Within r²SCAN, an O atom (bonded to 1 In, 1 Ga and 1 Zn; 2.63 Å from the defect) at interstitial H (charge -1; as H on metal; nearest metals In at 1.9 Å, In at 2.1 Å, In at 2.8 Å, In at 2.8 Å and Zn at 2.9 Å) in InGaZnO4 (amorphous, low density, 4.75 g/cm³) (remark: not checked against measurements; a learned potential made the glass; the structure isn't a minimum in HSE06; usually not the lowest form at this charge; without the cell's charged background, about 0.2 eV higher per unit of positive charge; with the core hole its sign may differ) is found to have an initial-state O 1s binding-energy shift (relative to its element's mean in the defect-free film) of -0.10 eV and an initial-state O 1s binding-energy shift (relative to the same atom without the defect) of -0.41 eV. Within RPBE//rev-vdW-DF2, O/Ru(0001) adlayer system with atomic O (periodic surface cell of 1.02 square nanometres) is found to have a mean formation energy per adsorbate (13.8 per nm², against O2(g)) of -1.88 eV and a mean formation energy per adsorbate (15.7 per nm², against O2(g)) of -1.74 eV. Within r2SCAN + Boltzmann transport with a constant mean free path, Sn5Rh3Y2 (Cmc21) (geometry optimized at the r²SCAN level, axis convention a < c < b) (remark: this method missed its lab check; so anisotropic that a polycrystal's value can lie far from the mean) is found to have an ordinary weak-field Hall coefficient at 295 K (negative if electron-like) (field along a) of 10.9 ×10⁻¹⁰ m³/C, an ordinary weak-field Hall coefficient at 295 K (negative if electron-like) (field along b) of 4.23 ×10⁻¹⁰ m³/C, an ordinary weak-field Hall coefficient at 295 K (negative if electron-like) (field along c) of 3.67 ×10⁻¹⁰ m³/C and an ordinary weak-field Hall coefficient at 295 K (negative if electron-like) (averaged over directions) of 6.26 ×10⁻¹⁰ m³/C. Within r2SCAN ΔSCF, a complex of As on the N site and P on the N site in wurtzite gallium mononitride (charge +2, atom: P with 4 Ga at 2.26 to 2.48 Å and 1 As at 2.46 Å, part of the defect) (remark: such values missed their lab check, which had only other elements; less sure, as charge may have moved towards the hole) is found to have a core-level P 2p binding-energy shift (relative to P on Ga's site at charge +2) of -4.14 eV and a final-state (screening) part of the P 2p shift (relative to P on Ga's site at charge +2) of -0.82 eV. The removal of one surface atom as IrF(g) on bare Ir(111) following fluorine adsorption, 7.9 × 10¹⁴ cm⁻² F added (in-plane supercell area: 0.76 nm2) was studied in rev-vdW-DF2//r2SCAN+rVV10 (remark: not checked against measurements; an upper bound), where its removal energy (at the easiest site found, with any ligands taken from the surface) equals 7.51 eV. Within ωB97X-D3(BJ), the precursor complex in the gas-phase ligand metathesis of MoBr4 with Si2H6 giving MoHBr3 and SiH3SiH2Br (multiplicity = 3) is found to have an entropy at 298 K and 1 bar relative to the separated reactants of -141.8 J/(mol K), a Mo-Si distance (additional bond between the two reactants) of 3.17 Å, a Mo-Si Mayer bond order (additional bond between the two reactants) of 0.19, a total Hirshfeld charge on the first reactant's atoms of -0.01 e and a net spin population on the first reactant's atoms of 1.97. Within r2SCAN+rVV10, the (110) 180° domain wall in orthorhombic Pca21 ZrO2 (with the tetragonal pattern reversed and the polar layers shifted by half a cell) (remark: not checked against measurements) is found to have a wall energy of 549.2 mJ/m², a barrier for the whole wall to move one step (with oxygen staying in its cation tetrahedron) of 224.9 mJ/m², a field that removes the barrier for the whole wall to move at 0 K (with oxygen staying in its cation tetrahedron) of 52 MV/cm, a change in polarization across the wall (with oxygen staying in its cation tetrahedron) of 107.4 μC/cm² and an expansion across the wall of 2 pm. Within r2SCAN+rVV10, the reaction Si-O + NH3 → Si-NH2 + H-O of one molecule with one Si-O bond in amorphous SiO2 with one OH group to six Si (modelled as Si36O75H6) (at one 1.63 Å bond picked for a low transition state, with the attacked Si bonded to 4 O, and the leaving O to 2 Si at an angle of 138° to the bond, before the molecule comes) (remark: the glass is a bond-switching model) is found to have a Bader charge of the attacked Si of 3.26 e and a Bader charge of the leaving O of -1.63 e.